rev-vdW-DF2 gives F-precovered Mo(321) (10.8 F per nm²) with adsorbed OH (in-plane cell area 1.11 nm²) a shortest bond from adsorbate O to surface Mo of 2.09 Å and a O-H bond length within the adsorbate of 0.98 Å.